DFT results

compound & space group & method & result \\
\hline
pyrite-type ZnSe$_{2}$ & Pa$\bar{3}$ & r2SCAN & average Bader charge of Zn 0.88 e; average Bader charge of Se -0.44 e \\
orthorhombic Pd$_{5}$Sn & Cmme & r2SCAN & average Bader charge of Pd -0.18 e; average Bader charge of Sn 0.89 e \\
trigonal Ba$_{2}$SrIn$_{2}$ & P$\bar{3}$m1 & r2SCAN & average Bader charge of Ba 1.02 e; average Bader charge of Sr 1.19 e; average Bader charge of In -1.61 e \\
SrSbAs & P21/m & r2SCAN+rVV10 & average Bader charge of Sr 1.40 e; average Bader charge of Sb -0.55 e; average Bader charge of As -0.85 e \\
triclinic C$_{16}$H$_{19}$NO & P$\bar{1}$ & r2SCAN+rVV10 & average Bader charge of C 0.10 e; average Bader charge of H 0.06 e; average Bader charge of O -1.25 e; average Bader charge of N -1.32 e \\
triclinic Hg$_{2}$CdO$_{2}$(SeO$_{4}$) & P$\bar{1}$ & r2SCAN & average Bader charge of Hg 1.05 e; average Bader charge of Cd 1.42 e; average Bader charge of Se 2.95 e; average Bader charge of O -1.08 e \\
tetragonal Zr$_{2}$MnIr$_{4}$Si$_{3}$ & P$\bar{4}$m2 & r2SCAN & average Bader charge of Zr 1.82 e; average Bader charge of Mn 0.72 e; average Bader charge of Ir -2.07 e; average Bader charge of Si 1.31 e \\
triclinic C$_{10}$H$_{13}$BrO$_{4}$S & P$\bar{1}$ & r2SCAN+rVV10 & average Bader charge of C 0.18 e; average Bader charge of H 0.07 e; average Bader charge of O -1.27 e; average Bader charge of S 2.54 e; average Bader charge of Br -0.12 e \\
monoclinic C$_{10}$H$_{16}$BrCuN$_{4}$Se$_{2}$ & C2/c & r2SCAN+rVV10 & average Bader charge of N -1.32 e; average Bader charge of H 0.09 e; average Bader charge of Cu 0.37 e; average Bader charge of C 0.45 e; average Bader charge of Se -0.16 e; average Bader charge of Br -0.67 e \\
BaAgPuTe3 & Cmcm & r2SCAN+rVV10 & average Bader charge of Ag 0.00 e; average Bader charge of Ba 1.42 e; average Bader charge of Pu 1.59 e; average Bader charge of Te -1.00 e \\
TiNb4Mn5 & P4/mmm & r2SCAN & average Bader charge of Ti 1.22 e; average Bader charge of Nb 0.70 e; average Bader charge of Mn -0.81 e \\
BaCuBiAs & P4/nmm & r2SCAN+rVV10 & average Bader charge of Ba 1.27 e; average Bader charge of Cu 0.14 e; average Bader charge of Bi -0.42 e; average Bader charge of As -0.99 e \\
tetragonal PaPt$_{6}$In & P4/mmm & r2SCAN & average Bader charge of Pa 1.96 e; average Bader charge of Pt -0.51 e; average Bader charge of In 1.08 e \\
orthorhombic CaAg$_{7}$F$_{12}$ & Immm & r2SCAN & average Bader charge of Ag 0.98 e; average Bader charge of Ca 1.71 e; average Bader charge of F -0.71 e \\
orthorhombic NaSrTiF$_{6}$ & P2$_{1}$2$_{1}$2$_{1}$ & r2SCAN+U & average Bader charge of Na 0.91 e; average Bader charge of Sr 1.75 e; average Bader charge of Ti 2.20 e; average Bader charge of F -0.81 e \\
monoclinic C$_{14}$H$_{18}$O$_{7}$ & P2$_{1}$ & r2SCAN+rVV10 & average Bader charge of C 0.39 e; average Bader charge of H 0.15 e; average Bader charge of O -1.18 e \\